{"formula": "CoNiCu2Al6", "sg": "P3m1", "xc": "r2SCAN+SOC", "density of states N(E) averaged over approximately EF ± 0.4 eV [states/eV per atom]": 0.222}
{"formula": "Sb4Se3Te3", "sg": "C2/m", "xc": "PET-OMat-S (machine-learned potential)", "atomic volume [Å3/atom]": 32.8}
{"formula": "ZrHfN2O", "sg": "Cm", "xc": "HSE", "computed VBM–CBM gap [eV]": 2.90}
{"formula": "wolframite-type ScTaO4", "sg": "P2/c", "case": "(001) surface, 7.7 Å film", "xc": "GGA-PBE", "CBM depth below vacuum [eV]": 3.49}
{"formula": "TiO2", "sg": "P6222", "case": "(10-11) surface, 7.8 Å film", "xc": "r²SCAN", "mean nearest-neighbour distance [angstrom]": 1.812, "z_max − z_min of the slab's atomic positions [angstrom]": 5.220, "minimum interatomic distance [angstrom]": 1.799}
{"formula": "1T-HfS2", "sg": "P-3m1", "case": "two-dimensional crystal, 1-layer-thick film", "xc": "GGA-PBEsol", "CBM depth below vacuum [eV]": 5.24}
{"formula": "Mo3WN4", "sg": "P-3m1", "case": "neutral molybdenum-site vacancy (site 2 of 2), 32-atom simulation cell, with respect to the elemental phases", "xc": "GGA-PBE", "formation energy E_f [eV]": -0.12}
{"formula": "xenotime YPO4", "sg": "I41/amd", "case": "germanium substituting for phosphorus, 1 out of 6", "xc": "r²SCAN", "M_tot per cell [μ_B]": 0.996, "highest spin moment of any atom [μ_B]": 0.101}
{"formula": "FeMnBi2O6", "sg": "R3", "xc": "GGA-PBEsol", "ΔHf [eV atom⁻¹]": -1.40}
{"formula": "VSe2", "sg": "P-3m1", "xc": "vdW-DF-cx", "magnetic moment per atom [μB/atom]": 0.13}
{"formula": "AlGa3N2P2", "sg": "P3m1", "case": "lead substituting for aluminum, 1 out of 4", "xc": "HSE", "remark": "doubtful: the step to a band edge, which was taken from another method's bands, may not hold here", "computed ε(lowest unoccupied) − ε(highest occupied) [eV]": 0.000}
{"formula": "(100) Hf2PbSrO6 surface", "sg": "I-42m", "case": "11.4 Å slab", "xc": "WC", "remark": "doubtful: it includes the strain energy of another functional's geometry", "γ_surf [J/m²]": 1.35}